Formula  Symmetry  Method  m$_e$* along b [mₑ]  Electron effective mass at 6° from the normal to the ab plane [mₑ]  Electron effective mass m$_e$* at 6° from a [mₑ]
Ba2O(SO4)  C2/m  r2SCAN  0.52  0.57  0.63